First-principles data

Task: estimate the ωB97M-V//PBE0-D3(BJ) result for the gas-phase reaction Ni(dmae)2 → Ni(dmae) + dmae (dmae: 2-dimethylaminoethoxo) (remark: not checked against measurements; unsure, as CCSD(T) disagrees; a ground state's spin is unsure).
Answer: BDE at 298 K 434.5 kJ mol⁻¹, Gibbs free energy of reaction at 298 K and 1 bar 362 kJ mol⁻¹, Gibbs free energy of reaction at 500 K and 1 bar 311 kJ mol⁻¹ and Gibbs free energy of reaction at 700 K and 1 bar 261 kJ mol⁻¹

Task: estimate the optB88-vdW//rev-vdW-DF2 result for the elementary step MoO₂(NH₃)Br₂* → MoO₂Br₂* + NH₃* on the Mo/N termination of β-Mo₂N(001) (remark: the same calculation in rev-vdW-DF2 missed its lab check).
Answer: activation energy from the adsorbed reactant 0.86 eV

Task: estimate the r2SCAN+rVV10 result for an adatom of H on free-standing monolayer 2H-WSe2 (remark: the same atoms are lower as another defect; not checked against measurements).
Answer: binding energy of the free neutral atom to the sheet (positive if bound) 0.37 eV

Task: estimate the r2SCAN+rVV10 result for yttrium-doped wurtzite GaN (33.3% of cation sites) ((0001) film, equibiaxial strain +2%, one SQS realization (Ga₃₂Y₁₆N₄₈), lowest unconstrained path found for polarization switching in 48 f.u.) (remark: not checked against measurements).
Answer: barrier height for polarization switching 50.4 meV per formula unit

Q: What does DFT-r2SCAN give for interstitial N in β-Si3N4 in P63/m (charge 0, C1 but nearly Cs symmetry, local vibrational mode: the highest of 2, mainly a stretch of N-N)?
A: The harmonic wavenumber ν̃ is 1536 1/cm, the harmonic wavenumber after ¹⁴N → ¹⁵N isotopic substitution at the defect N atom is 1510 1/cm and the harmonic LVM frequency (¹⁵N instead of ¹⁴N on one atom 1.32 Å away from the defect nitrogen) is 1512 1/cm.

Task: estimate the ωB97M-V//ωB97X-D3(BJ) result for gaseous Al(CH2tBu)Cl2 (name: dichloro(neopentyl)aluminium).
Answer: Al 3p weight in the excess-electron MO of the relaxed anion 36 %, Al 3s weight in the excess-electron MO of the relaxed anion 28 %, Cl 3p weight in the excess-electron MO of the relaxed anion 12 %, C 2p weight in the excess-electron MO of the relaxed anion 8 %, excess-electron MO fraction outside the free atoms' occupied AO shells (optimized anion) 11 % and rms radius of the added electron's orbital at the anion equilibrium geometry 2.1 angstrom

Task: estimate the DFT-r2SCAN result for cubic rocksalt (B1) ZnO with 25% magnesium substitution on the cation sublattice (zero pressure, one Zn₃₆Mg₁₂O₄₈ SQS) (remark: not checked against measurements).
Answer: unit-cell dimension a 4.252 angstrom

Task: estimate the rev-vdW-DF2 result for CH₃CC adsorbed on the Si-terminated NbSi₂(101̄2) surface.
Answer: Bader net charge Q_ads -2.24 e, ΔWF on adsorption, 1.53 nm² per adsorbate -0.21 eV and top harmonic vibrational frequency of the adsorbed species 2994 1/cm